Computed values

1. Ta_Ti-doped TiO2 anatase (I41/amd) at 6.25% Ti-site occupancy (1.8×10^21 cm^-3), periodic charge-neutral doping, pristine r2SCAN lattice constants, SOC not included: TASK on r²SCAN geometries (remark: the same calculation in HSE06 missed its lab check) optical effective mass m*_opt from rigidly filling the undoped host's conduction band with as many electrons 1.13 mₑ, ħω_p (unscreened, undoped host in the RBA, equal electron density) 1.50 eV
2. ScN [Fm-3m], in shear on (111) along [11-2], other stresses relaxed: DFT (r2SCAN) (remark: past the first instability in r2SCAN) minimum phonon frequency over q-points commensurate with a small supercell at a shear strain of 10.5% (excluding acoustic modes at Γ, imaginary given as negative) -2.28 THz, minimum phonon frequency over q-points commensurate with a small supercell at a shear strain of 14% (excluding acoustic modes at Γ, imaginary given as negative) -3.68 THz, minimum phonon frequency over q-points commensurate with a small supercell at a shear strain of 21% (excluding acoustic modes at Γ, imaginary given as negative) -7.27 THz, minimum phonon frequency over q-points commensurate with a small supercell at a shear strain of 35% (excluding acoustic modes at Γ, imaginary given as negative) -12.35 THz
3. α-MoO3 [No. 62], Se(O), Wyckoff position 4c, coordinated by 1 Mo at an average distance of 1.67 Å: DD-RSH-CAM (remark: this charge state isn't settled) shortest Se–Mo separation, defect charge 0 2.16 Å, magnitude of the Se displacement from its lattice site for defect charge 0 0.28 Å, shortest Se–Mo separation, defect charge -1 2.16 Å, magnitude of the Se displacement from its lattice site for defect charge -1 0.28 Å
4. amorphous Ga-Zn oxide (Ga:Zn = 2:1), Ga atom (bonded to 4 O at 1.80 to 1.91 Å), defect-free, quenched sample 4: LAK on r²SCAN geometries (remark: such values missed their lab check; a learned potential made the glass) ⁷¹Ga NMR quadrupolar coupling parameter C_Q 17.2 MHz
5. α-Al2O3 [R-3c], Ge on Al's site, net spin 1 μB at charge -2 and 0 μB at charge -3: HSE06 + one-dimensional multiphonon theory (remark: one charge is never the lowest (negative U); depends on where the coupling is taken; such values missed their lab check badly, and real capture can be far faster) direct nonradiative multiphonon electron capture cross section at T = 300 K, initial charge state -2 2.8e-23 cm², direct nonradiative multiphonon electron capture cross section at T = 450 K, initial charge state -2 1.7e-21 cm², direct multiphonon electron capture coefficient at 300 K for the defect in charge state -2 5.2e-16 cm³/s, apparent activation energy for thermally activated electron capture, from σn(T) near 300 K, capture at charge -2 0.30 eV
6. aqueous oxidation of the Si-H bond of SiH-H on an edge of a ten-atom cage cut from silicon and capped with H, as on a (100) face (a cluster model of silicon) by peracetic acid with HF, 3 extra waters included explicitly, relative to the preassociated etchant at 1 M, single-step oxidation path: ωB97M-V/SMD//B3LYP-D4 (remark: this method missed its lab check; the change with temperature is unreliable) Gibbs energy of activation at 80 °C taken as the largest increase from the reactants or any preceding minimum 143.7 kJ/mol, per-bond log10 TST rate (rate in s⁻¹) for 1 M preassociated etchant at T = 80 °C -8.4
7. alpha-quartz SiO2 [No. 154], (Li(i)–Hf(Si)) defect complex, charge 0, spin 1/2, about C2 symmetry, nucleus: Hf with 4 O at 1.94 to 2.05 Å, part of the defect and with the most spin: hybrid DFT (HSE06) (remark: hardly checked against measurements for such a metal; this charge is never the stable one; the orbital term is left out, and may be large; the isotropic part lacks core polarization) ¹⁷⁷Hf HFC principal value Aii (lowest in magnitude) 696 MHz, intermediate-magnitude principal value of the ¹⁷⁷Hf hyperfine tensor 698 MHz, ¹⁷⁷Hf HFC principal value Aii (greatest in magnitude) 718 MHz
8. Al occupying Si sites at the (101) twin plane in C54 TiSi2, 2.49 solutes/nm², a < b < c setting: r²SCAN + Landauer transport (remark: this method missed its lab check on pure metals' clean boundaries; may not be converged) added area-specific resistance vs. the undoped boundary 0 fΩ m², AR 0.982 fΩ m², mean electron reflectance 38.7 %, Landauer–Büttiker conductance per unit area 0.3944 ×10¹⁵ S/m²
9. amorphous Ga-Zn oxide (Ga:Zn = 1:5), O atom (neighbours Ga at 1.79 Å (which has 4 O), Ga at 1.83 Å (4 O), Zn at 2.12 Å (5 O)), defect-free, quenched sample 5: DFT (r2SCAN) (remark: not checked against measurements; a learned potential made the glass) initial-state O 1s core-level shift (CLS) from the mean O binding energy in the defect-free film 0.10 eV
10. reaction Ir(C2H4)2(Cp)* + H* → Ir(C2H4)2* + CpH* on Ir(211) precovered with 5.5 H per nm², periodic surface cell of 1.82 square nanometres: r²SCAN+rVV10//rev-vdW-DF2 (remark: the same calculation in rev-vdW-DF2 missed its lab check on clean surfaces' barriers; an adsorbate's ring lies on the surface, and has nearly left its metal; an earlier saddle may be higher) activation barrier with respect to the separately adsorbed reactants 0.76 eV
11. amorphous oxide with a metal composition of In:Ga:Zn = 3:1:2, O atom (bonded to 1 In, 1 Ga and 1 Zn; 3.19 Å from the defect) at an O vacancy holding one H (charge +1; as H on metal; the missing O was bonded to 1 In and 2 Zn; nearest metals Zn at 1.9 Å, Zn at 2.0 Å, In at 2.1 Å, In at 3.3 Å and Ga at 3.4 Å): DFT (r2SCAN) (remark: not checked against measurements; a learned potential made the glass; without the cell's charged background, about 0.2 eV higher per unit of positive charge; with the core hole its sign may differ) initial-state O 1s core-level shift (CLS) from the mean O binding energy in the defect-free film -0.05 eV, O 1s binding energy shift in the initial-state approximation, relative to the same atom without the defect 0.18 eV
12. amorphous In-Ga-Zn oxide (In:Ga:Zn = 1:3:6), Zn atom (with a share of the trapped electrons; neighbours O at 1.92, 2.01 and 2.16 Å; nearest metal Zn at 2.43 Å; 1.52 Å from the defect) at an O vacancy (charge 0; the missing O was bonded to 1 Ga and 3 Zn; nearest metals Zn at 1.5 Å, Ga at 2.2 Å, Zn at 2.4 Å, Zn at 2.6 Å and Ga at 3.1 Å): DFT (r2SCAN) (remark: a learned potential made the glass; it may ionize in a larger cell) additional s electron count in the atom's sphere compared with its defect-free value 0.10
13. amorphous Ga-Zn oxide (Ga:Zn = 1:1), O atom (bonded to 2 Ga and 1 Zn at 1.83 to 1.98 Å), defect-free, quenched sample 4: LAK on r²SCAN geometries (remark: such values missed their lab check; a learned potential made the glass) nuclear quadrupole coupling constant C_Q of ¹⁷O 4.03 MHz
14. Rh [No. 225], manganese impurity atom on the (111) facet, Mn adatom in a terrace hcp hollow of the unreconstructed stepped (332) surface, 12.3 Å terraces separated by close-packed B steps with triangular microfacets, one adatom per 8.0 Å of step: DFT-PBEsol local magnetic moment on Mn 3.9 μ_B
15. splitting of the silicon model compound SiH2F-SiH3 at the Si-Si bond by the NH2O⁻ anion in water, 3 additional explicit H₂O, etchant at 1 mol L⁻¹, associative reaction path: PBE0-D3(BJ)/SMD//B3LYP-D4 (remark: this method missed its lab check; rough, as its top isn't a saddle) ΔG‡ at 25 °C (maximum rise in G from the reactants or any prior on- or off-path minimum) 71.8 kJ/mol, log10 of the pseudo-first-order Eyring rate constant per bond in s⁻¹ at 25 °C and 1 mol/L etchant 0.2
16. the gas-phase oxidative addition Rh(acac) + HBr → RhH(acac)Br, acac: acetylacetonate: PBE0-D3(BJ)//ωB97X-D3(BJ) (remark: the same calculation in ωB97M-V missed its lab check on transition metals' reaction enthalpies; a ground state's spin is unsure) 298 K reaction enthalpy -179.9 kJ/mol